First-principles data

Q: What does HSEsol give for CaPb₄S₅ in I4/m?
A: The computed band gap is 1.53 eV.

Task: estimate the BLYP result for Bi₂InS₄I in C2/m.
Answer: computed band gap 1.42 eV